Computed values

rhombohedral AgInS2 (R-3m, no. 166) by an independent-particle absorption spectrum (r²SCAN+rVV10, shifted to HSE06's gap) → calculated offset of the absorption edge above Eg 0.92 eV, optical anisotropy Δn (589 nm) 0.178, refractive index n (λ = 589 nm) 2.67; vs lab value: AgInS2 (chalcopyrite, I-42d): refractive index = 2.5
cubic CdLu2S4 (Fd-3m, no. 227), gap: HSE06, wavelength: 400, thickness: 500 by an independent-particle absorption spectrum (r²SCAN+rVV10, shifted to HSE06's gap) → calculated offset of the absorption edge above Eg 0.32 eV, refractive index n (λ = 400 nm) 2.68, optical anisotropy Δn (400 nm) 0.000
FrH (Fm-3m) by an independent-particle absorption spectrum (r²SCAN, shifted to HSE06's gap) → calculated offset of the absorption edge above Eg 0.00 eV, optical anisotropy Δn (589 nm) 0.000, refractive index n (λ = 589 nm) 1.86
orthorhombic CrLiO4Pd (Imma, no. 74), gap: own, wavelength: 589, thickness: 200 by r²SCAN+U → calculated offset of the absorption edge above Eg 0.47 eV, calculated EP at the smallest direct gap 0.00 eV, refractive index n (λ = 589 nm) 2.67, optical anisotropy Δn (589 nm) 0.281
monoclinic Mo2O5 (C2/c, no. 15), gap: HSE06, wavelength: 193, thickness: 500 by an independent-particle absorption spectrum (r²SCAN+U, shifted to HSE06's gap) → calculated offset of the absorption edge above Eg 0.13 eV, refractive index n (λ = 193 nm) 1.71, optical anisotropy Δn (193 nm) 0.353
BaNb2O4 (Pmmn) by an independent-particle absorption spectrum (r²SCAN+rVV10, shifted to HSE06's gap) → calculated offset of the absorption edge above Eg 0.08 eV, optical anisotropy Δn (589 nm) 1.533, refractive index n (λ = 589 nm) 3.38
orthorhombic GaNaSb4 (F222, no. 22) by an independent-particle absorption spectrum (r²SCAN+rVV10, shifted to G0W0's gap) → calculated offset of the absorption edge above Eg 0.30 eV, optical anisotropy Δn (589 nm) 2.467, refractive index n (λ = 589 nm) 4.95
orthorhombic AsGa3H3P3 (Cmc2_1, no. 36), gap: own, wavelength: 589, thickness: 500 by r2SCAN → calculated offset of the absorption edge above Eg 0.21 eV, calculated EP at the smallest direct gap 1.27 eV, refractive index n (λ = 589 nm) 3.05, optical anisotropy Δn (589 nm) 0.020
trigonal MgNb2O8Tl4 (P-31m, no. 162) by an independent-particle absorption spectrum (r²SCAN, shifted to HSE06's gap) → calculated offset of the absorption edge above Eg 0.28 eV, optical anisotropy Δn (589 nm) 0.012, refractive index n (λ = 589 nm) 2.18
TmCuO3 (Pnma) by r²SCAN+U+rVV10 (remark: 4f levels left out) → calculated offset of the absorption edge above Eg 0.09 eV
orthorhombic ordered Tl2Hf0.5Ti0.5O3 (Amm2, no. 38) by an independent-particle absorption spectrum (r²SCAN, shifted to HSE06's gap) → calculated offset of the absorption edge above Eg 1.33 eV, optical anisotropy Δn (589 nm) 0.063, refractive index n (λ = 589 nm) 2.22
triclinic MgO6TaV2 (P1, no. 1), gap: HSE06, wavelength: 633, thickness: 200 by an independent-particle absorption spectrum (r²SCAN+U, shifted to HSE06's gap) → calculated offset of the absorption edge above Eg 0.02 eV, optical anisotropy Δn (633 nm) 1.675
Mg2Zn5Al2O14H14Br4Cl2F4 (P1) by an independent-particle absorption spectrum (r²SCAN+rVV10, shifted to HSE06's gap) → calculated offset of the absorption edge above Eg 0.44 eV, optical anisotropy Δn (589 nm) 0.589
trigonal GaIn2S3Si (P-3m1, no. 164) by an independent-particle absorption spectrum (r²SCAN, shifted to HSE06's gap) → calculated offset of the absorption edge above Eg 0.06 eV, optical anisotropy Δn (589 nm) 0.191, refractive index n (λ = 589 nm) 2.91
orthorhombic CdGeTe2 (Pnma, no. 62) by an independent-particle absorption spectrum (r²SCAN+rVV10, shifted to HSE06's gap) → calculated offset of the absorption edge above Eg 0.18 eV, optical anisotropy Δn (589 nm) 1.268, refractive index n (λ = 589 nm) 4.49
tetragonal KS3U (I4/mcm, no. 140) by an independent-particle absorption spectrum (r²SCAN, shifted to HSE06's gap) → calculated offset of the absorption edge above Eg 0.06 eV, optical anisotropy Δn (589 nm) 0.858, refractive index n (λ = 589 nm) 3.64
trigonal LiLuMg12SSe13 (P3m1, no. 156), gap: G0W0, wavelength: 589, thickness: 500 by an independent-particle absorption spectrum (r²SCAN, shifted to G0W0's gap) → calculated offset of the absorption edge above Eg 0.90 eV, refractive index n (λ = 589 nm) 2.38, optical anisotropy Δn (589 nm) 0.020
monoclinic B3CuI2LiN3 (P2, no. 3) by an independent-particle absorption spectrum (r²SCAN+rVV10, shifted to HSE06's gap) → calculated offset of the absorption edge above Eg 0.17 eV, optical anisotropy Δn (589 nm) 0.131, refractive index n (λ = 589 nm) 2.00
trigonal Ca10Li2S18Si4Sr5 (P3m1, no. 156) by an independent-particle absorption spectrum (r²SCAN+rVV10, shifted to HSE06's gap) → calculated offset of the absorption edge above Eg 0.26 eV, optical anisotropy Δn (589 nm) 0.061, refractive index n (λ = 589 nm) 2.37
orthorhombic Mg2O8Ti3 (Pmn2_1, no. 31), gap: HSE06, wavelength: 589, thickness: 500 by an independent-particle absorption spectrum (r²SCAN, shifted to HSE06's gap) → calculated offset of the absorption edge above Eg 0.27 eV, refractive index n (λ = 589 nm) 2.14, optical anisotropy Δn (589 nm) 0.212